Crystal, Case, Theory, Remark, Stable charge across the gap of Si [e]
O vacancy near the interface of ZrO₂/SiO₂ on Si(001), "0.1 Å into the amorphous SiO2 from interface 1, the upper (001) face of Si against SiO2, at a site bonded to 2 Si", DFT (r2SCAN), one site in one model; shallow levels aren't counted, 0.00
interstitial H near the Si(001)/Si₃N₄ interface, "1.6 Å into the Si from interface 2, bonded to 2 Si at charge +1, bonded to 1 Si at charge -1", DFT (r2SCAN), one site in one model; shallow levels aren't counted, 1
"V_O near the SiO₂/Si(001) interface, model 2", "3.9 Å into the amorphous SiO2 from interface 1, at a site bonded to 2 Si", hybrid DFT (HSE06), one site in one model; shallow levels aren't counted, 0.00
an O vacancy near the interface of HfO2 on Si(001), "0.3 Å into the amorphous HfO2 from interface 1, the upper (001) face of Si against HfO2, at a site bonded to 1 Hf + 2 Si", DFT (r2SCAN), one site in one model; shallow levels aren't counted; the defect moves or rebonds away from this site; a nearby site is lower, 0.00
Si dangling bond (backed by two Si and one O) with added OH near the interface of Al2O3 on Si(001), "0.6 Å into the Si from interface 2, the lower (001) face of Si against Al2O3", hybrid DFT (HSE06), one site in one model; shallow levels aren't counted; a lower structure may be missing; the passivant also bonds to other atoms, 0.00
"silicon dangling bond with two N neighbors and one O neighbor, near the interface between Si(001) and Si₄O₅N₂", 4.1 Å into the amorphous Si4O5N2 from interface 1, DFT (r2SCAN), one site in one model; shallow levels aren't counted, 0.00
Si dangling bond (backed by two Si and one O) with added H near the interface of La-doped HfO2/SiO2 on Si(001), "0.5 Å into the Si from interface 1, the upper (001) face of Si against SiO2", HISS, one site in one model; shallow levels aren't counted; a lower structure may be missing, 0.00